Computed values

AgH4WNS4 [I-4], As substituting for N, 1 in 4
functional: r2SCAN+D3(BJ)
median optical excitation energy: 5.118 eV

Cs3RbF8 [Immm, orthorhombic]
functional: PET-MAD-S 1.6 (machine-learned potential)
formation energy from the elements: -1.86 eV per atom